{"compound": "tetragonal CoPt4Ni3", "space_group": "I4/mmm", "system": "at 4.5 GPa", "method": "optPBE-vdW", "DOS near E_F (about ±0.2 eV) [states/eV per atom]": 1.407, "electron spin polarization in an energy window around E_F [%]": -52.94, "maximum local spin moment [Bohr magnetons]": 1.828}